Calculated properties

Crystal  System  Method  Remark  Reaction energy with each species adsorbed separately [eV]
splitting of Ni(C2H4)Cl* into co-products NiCl* and C2H4* on the (111) face of nickel  -  r2SCAN+rVV10//rev-vdW-DF2  this method puts whole depositions too far uphill  0.32
elementary step Al(C2H5)2Cl* → Al(C2H5)2* + Cl* on the Al/Cu-terminated θ-CuAl2(101) surface  -  RPBE//rev-vdW-DF2  this method puts whole depositions too far uphill  0.06
the reaction WO2(C2H5)Cl* → WO2Cl* + C2H5* on W(110)  -  rev-vdW-DF2  this method puts whole depositions too far uphill  -0.52
the reaction SiH3CH3* → SiH2CH3* + H* on Si-terminated NbSi2(10-12) precovered with 6.5 Br per nm²  1.53 nm² cell  RPBE//rev-vdW-DF2  not checked against measurements; the surface itself rearranges; an adsorbed state may be short-lived  0.52